Computed values

2H-molybdenum diselenide, Sn substituting for Mo by r²SCAN+rVV10 => minimum Sn–Se interatomic distance in charge state +1 2.65 Å, Δr(Sn) from the lattice site, q = +1 0.07 Å, minimum Sn–Se interatomic distance in charge state 0 2.64 Å, Δr(Sn) from the lattice site, q = 0 0.06 Å, minimum Sn–Se interatomic distance in charge state -1 2.62 Å, Δr(Sn) from the lattice site, q = -1 0.10 Å
gas-phase dissociative electron attachment e⁻ + InMeF2 → InF2⁻ + CH3 by r²SCAN-D4//ωB97X-D3(BJ) (remark: not checked against measurements) => thermodynamic threshold (T = 0 K) -0.59 eV
(000-1) face of 4H-SiC terminated by hydrogen, reaction SiH4(g) + H* → SiH3* + H2(g) (exchange with a surface group; the molecule's Si atom gives one of its own H atoms to the leaving group, and takes the surface's) at a surface C atom, 0.98 nm² supercell by HSE06-D3(BJ)//r²SCAN+rVV10 (remark: its k-points omit Γ, so the gap may be too wide) => calculated E_gap (thin slab, incl. surface states, before reaction) 3.81 eV, slab HOMO energy vs. vacuum before reaction -4.56 eV, slab LUMO energy relative to vacuum before the reaction step -0.75 eV, calculated thin-slab band gap including surface states after the reaction and removal of any gaseous product 3.81 eV, vacuum-aligned highest occupied eigenvalue of the slab in the final state without any gas-phase product -4.96 eV, energy of the slab's lowest unoccupied state relative to the vacuum level after reaction and removal of any gas-phase product -1.14 eV
model structure 4 for the SiO2-on-Si(001) system, O atom (bonded to 3 Si at 1.71 to 1.81 Å; 1.7 Å from the defect's centre; 2.8 Å into the amorphous SiO2 from the interface) at a Si dangling bond (backed by three O) (charge +1; 3.4 Å into the amorphous SiO2 from the interface) in a stack by r²SCAN ΔSCF on HSE06 geometries (remark: atoms' shifts narrowly missed their lab check; one small model of the interface) => O 1s BE shift (reference: mean peak position inside the amorphous SiO2, defect absent) 2.52 eV
R3m InGaZnO4 with 25% of the Zn atoms replaced by Hf (3.1×10²¹ cm⁻³), host crystal with unmixed Ga and Zn layers at its undoped r2SCAN lattice constants, regularly spaced neutral dopants, without spin-orbit effects by HSE06 on r²SCAN geometries (remark: not checked against measurements) => ΔE_CBM (doped minus undoped, host cores aligned) -0.595 eV, spectral weight retained by the conduction band edge 98 %, projection of the CBM state onto Hf 2.1 %
HfO2:Si (Pca2₁, Si on 6.25% of cation sites), ε_biax = +1%, (001) film, one Hf30Si2O64 SQS, monodomain, axes: 1 long, 3 along P (P = 0 in fluorite) by LDA (remark: not checked against measurements) => elastic modulus C44 83 GPa, elastic modulus C55 57 GPa, elastic modulus C66 90 GPa
C in place of one N atom 2.4 Å below the N-terminated ε-TaN(10-11) surface by r²SCAN+rVV10 on rescaled rev-vdW-DF2 geometries (remark: the same calculation in rev-vdW-DF2 missed its lab check on pure metals) => substitution energy (C taken from gaseous CH4 minus 2 H2, N returned to gaseous NH3 minus 3/2 H2) 1.86 eV
stack of SiO2 on the polar faces of 4H-SiC (model 2), interface 1, the Si face, (0001), of 4H-SiC against SiO2 by TASK (remark: one small model of the interface; the same calculation in HSE06 missed its lab check) => valence band offset (VBM of 4H-SiC less that of amorphous SiO2) 2.03 eV, conduction band offset (CBM of amorphous SiO2 less that of 4H-SiC) 3.51 eV
(0001)-oriented wurtzite-phase ZnO, surface-hydroxylated to 5.6 bridging OH groups/nm², O atom (in C2H5O3Zn; bonded to 2 O) of the adsorbed product of the step O-ZnEt* + O3 → O-Zn(CH2CH2-OOOH)* (earlier: ZnEt2 binds at O-H and loses Et as C2H6), surface coverage 0.92 nm⁻² by PBEsol ΔSCF on r²SCAN+rVV10 geometries (remark: its lab check passed, but had no case like this; the slab has an unscreened polarization field; the slab's own field lowers the top's lines by roughly 0.2 eV against the substrate's; the product may have lower forms; less sure, as electrons probably drifted into a level that the hole pulls down) => binding energy Eb of the oxygen 1s level with respect to the vacuum level of the surface without adsorbates (calibrated to one measured line) 538.16 eV, ΔBE(O 1s) vs. the substrate peak 4.64 eV
amorphous multicomponent oxide with In, Ga and Zn cations in a mole ratio of 2:2:1, O atom (neighbours Ga at 1.95 Å (which has 6 O), In at 2.12 Å (5 O), Zn at 2.18 Å (5 O), In at 2.27 Å (5 O); 2.4 Å from the defect) at interstitial H (charge -1; as H on metal; nearest metals Zn at 1.8 Å, In at 1.8 Å, Ga at 2.5 Å, Ga at 3.1 Å and In at 3.2 Å) by LAK ΔSCF on r²SCAN geometries (remark: not checked against measurements; a learned potential made the glass; usually not the lowest form at this charge; without the cell's charged background, about 0.2 eV higher per unit of positive charge) => core-electron binding energy shift ΔCEBE of O 1s from the O mean in the defect-free film -0.55 eV
gaseous HfF2(NH3), name: amminedifluorohafnium by ωB97X-D3(BJ) => zero-point energy EZP 1.118 eV, lowest harmonic vibrational wavenumber 77 cm-1, highest harmonic vibrational frequency 3602 cm-1
bilayer 3R-MoS2 with stacking sequence AbA-BcB from bottom to top, biaxially strained by +1%, stacking written from the bottom layer up, anion sites capitalized by HSE06-D3(BJ) on r²SCAN+rVV10 geometries (remark: not checked against measurements) => Δφ (electrostatic potential in vacuum, above minus below) -52.6 mV
reduced-density amorphous InGaZnO4 (ρ = 5.53 g cm⁻³), nearest metal to an H on metal at an O vacancy holding two H (charge +2) by r²SCAN ΔSCF (remark: not checked against measurements; a learned potential made the glass; some sites include a lasting rearrangement of the glass) => 1σ spread of the Ga 2p core-level binding-energy shift over 4 sites where that atom is Ga 0.27 eV
GaAl7N8 (Cm), interstitial Si, an ordered alloy, with the pure elements as reservoirs by rev-vdW-DF2 with HSE06 band edges (remark: a lower state may be missing; an unsure finite-size correction; not checked against measurements) => defect formation energy at mid-gap 7.44 eV, energetically most favorable charge state, Fermi level halfway between VBM and CBM 2 e
bare (100) face of TiN, reaction [C2H3O2]* + Hf(NMe2)4 → NMe2* + [C2H3O2]Hf(NMe2)3* (Hf(NMe2)4 = tetrakis(dimethylamido)hafnium) at a full inhibitor layer of acetic acid (bound by AcOH → C2H3O2* + ½ H2; 5.6 per nm²), less one molecule per cell,, 1.78 nm² supercell by rev-vdW-DF2//r²SCAN+rVV10 (remark: not checked against measurements; its electronic state is in doubt) => energy barrier with respect to the adsorbed state 1.20 eV
amorphous indium gallium zinc oxide (In:Ga:Zn = 3:1:1 in atomic ratio) with interstitial oxygen, at a site where it rests at charge 0 as a peroxide ion, with O bonded to Ga at 1.95 Å, Zn at 2.14 Å, In at 2.30 Å, and O bonded to Zn at 2.09 Å, In at 2.26 Å, In at 2.43 Å by HSE06 (relaxed in HSE06) (remark: a learned potential made the glass; not checked against measurements, and a related check on crystals missed; the RPA puts such levels lower in energy; one site in one model; includes a lasting rearrangement of the glass) => (0/2−) thermodynamic transition level below the conduction band edge 0.83 eV
amorphous SiO2 surface with an OH density of 4.1 nm⁻², inhibitor layer of butylphosphonic acid (bound by BuPO3H2 + OH* → PC4H10O3* + H2O), 1.45 nm² supercell by r²SCAN+rVV10 (remark: this method missed its lab check on layers' densities and losses; one patch of a glass that a learned potential made; the reference surface relaxed to a lower form; the slab has a lower form) => ΔE per molecule added, θ = 0 → 0.7 nm⁻² -1.00 eV, ΔE per molecule added, θ = 0.7 → 1.4 nm⁻² -0.56 eV, ΔE per molecule added, θ = 1.4 → 2.1 nm⁻² -0.51 eV, ΔE per molecule added, θ = 2.1 → 2.8 nm⁻² -0.94 eV, ΔE per molecule added, θ = 2.8 → 3.4 nm⁻² -0.65 eV, ΔE per molecule added, θ = 3.4 → 4.1 nm⁻² 0.33 eV
gas-phase ion-pair formation e⁻ + Ga(CH2tBu)Cl2 → GaCl2⁻ + CH2tBu⁺ (rearranged) + e⁻ by ωB97M-V//ωB97X-D3(BJ) (remark: not checked against measurements) => thermodynamic threshold (T = 0 K) 6.41 eV
gaseous AlO2, name: aluminium dioxide by ωB97M-V without VV10//ωB97X-D3(BJ) (remark: not checked against measurements) => static electronic polarizability (αxx + αyy + αzz)/3 5.45 Å³
interstitial carbon impurity just beneath the (110) face of tantalum, 1.6 × 10¹⁴ C atoms/cm², most stable position in the 2.15–4.3 Å depth range by rev-vdW-DF2 => maximum host-atom displacement 0.51 Å, lattice distortion energy of the host 1.12 eV
amorphous HfO2 surface with an OH density of 6.7 nm⁻², inhibitor layer of 1,3-dimethylimidazol-2-ylidene (bound by IMe + H* → C5H9N2*), 1.19 nm² supercell by rev-vdW-DF2//r²SCAN+rVV10 (remark: r2SCAN+rVV10 missed its lab check on layers' densities and losses; one more molecule would fit; one patch of a glass that a learned potential made) => saturation coverage θ_sat (filled until no sites remain or further molecules gain over 0.5 eV less than the first) 0.8 molecules per nm²
dissociative (e,2e) ionization of gas-phase TiF2(NH2) to NH2⁺ and neutral TiF2 by ωB97M-V//ωB97X-D3(BJ) (remark: not checked against measurements) => thermodynamic threshold (T = 0 K) 15.18 eV
bare Cu(111), reaction MoCl5 → MoCl4* + Cl* at a full inhibitor layer of acetic acid (bound by AcOH → C2H3O2* + ½ H2; 6.7 per nm²), 1.48 nm² cell, gas at 10 Pa by transition-state theory on r²SCAN+rVV10 (remark: not checked against measurements; the inhibitors move aside, over an unknown barrier; with estimated vibrations) => lg(k_rev/s⁻¹), T = 400 °C 3.0
single Sr atom on freestanding graphene with a V3 defect by HSE06+rVV10 on r²SCAN+rVV10 geometries (remark: not checked against measurements; the saddle is unconfirmed; assumes that the spin changes freely; leaving the opening costs more) => penetration barrier through the sheet from the landing site 3.10 eV
unmodified gold (111), ordered monolayer of the alkyne C20H38 (R-C≡CH → RCC* + ½ H2, R = octadecyl) by optB88-vdW on rev-vdW-DF2 geometries (remark: not checked against measurements; without the herringbone reconstruction; a small difference, which magnifies errors) => energy change per molecule added on taking the packing density from 3.92 to 4.58 per nm² (negative if energy is released) -2.0 eV, energy change per molecule added on taking the packing density from 4.58 to 5.49 per nm² (negative if energy is released) -1.7 eV
amorphous Ga2O3, O atom (bonded to 3 Ga; 3.77 Å from the defect) at interstitial H (charge +1; as a hydroxyl; nearest metals Ga at 2.2 Å, Ga at 2.3 Å, Ga at 2.6 Å, Ga at 2.9 Å and Ga at 2.9 Å) by LAK on r²SCAN geometries (remark: such values missed their lab check; a learned potential made the glass; includes a lasting rearrangement of the glass) => ¹⁷O quadrupole coupling constant (C_Q) 5.66 MHz
gas-phase reaction BF3(NH2Me) → BF3 + MeNH2 by PBE0-D3(BJ) (remark: this method missed its lab check) => bond strength as the dissociation enthalpy at T = 298 K 108.5 kJ mol⁻¹, entropy change of the reaction at 298 K and 1 bar 160 J/(mol K)
amorphous Al2O3 with 7.2 OH per nm², MoCl5 adsorbed on a full inhibitor layer of methanethiol (bound by MeSH + OH* → CH3S* + H2O; 4.5 per nm²), 1.11 nm² cell by r²SCAN+rVV10 (remark: one patch of a glass that a learned potential made; the slab has a lower form) => closest Cl···H contact, Cl of the molecule to H of the surface 2.14 Å, closest Cl···Al contact, Cl of the molecule to Al of the surface 2.43 Å, nearest-neighbour distance from the molecule's Mo to inhibitor S 2.41 Å, Δz of the precursor's Mo from the undisturbed layer's top heavy atom, positive above it 0.3 Å, Q_Bader(adsorbate) -0.66 e
gaseous Pt(PMe3), name: (trimethylphosphine)platinum by B2GP-PLYP-D3(BJ)//ωB97X-D3(BJ) (remark: not checked against measurements; more diffuse functions might bind the anion more) => EA (adiabatic) 0.20 eV, vertical detachment energy of the anion 0.28 eV
decomposition of surface-bound NHNH to surface-bound NHN and hydrogen adatom on Ru(10-15) by non-spin-polarized r²SCAN+rVV10//rev-vdW-DF2 in VASP (remark: the same calculation in rev-vdW-DF2 missed its lab check; these minima needn't be the lowest) => ΔE‡_fwd relative to the local minimum adjoining the TS on the reactant side 1.034 eV, reverse activation barrier from the local minimum immediately after the transition state 0.796 eV
amorphous multicomponent oxide with In, Ga and Zn cations in a mole ratio of 1:1:2, Ga atom (neighbours O at 1.88, 1.91, 1.97, 2.00 and 2.15 Å; nearest metal Zn at 2.89 Å), non-defective cell, melt-quench realization 3 by r²SCAN ΔSCF (remark: not checked against measurements; a learned potential made the glass) => core-electron binding energy shift ΔCEBE of Ga 2p from the Ga mean in the defect-free film 0.42 eV
Si(100)-p(2×2) (clean, buckled dimers), surface Si atom (bonded to 3 Si, and to Si of the adsorbate; 0.3 Å below the adsorbate-free surface's top heavy atom) beside reacted SiMeCl3 (split into CH3Cl2Si (on Si) and Cl (on Si)), surface coverage 0.85 nm⁻² by HSE06 ΔSCF on r²SCAN+rVV10 geometries (remark: its lab check passed, but had no case like this; other products may be lower) => binding energy Eb of the silicon 2p3/2 level with respect to the vacuum level of the surface without adsorbates (calibrated to one measured line) 104.49 eV, ΔBE(Si 2p3/2) vs. the substrate peak 0.20 eV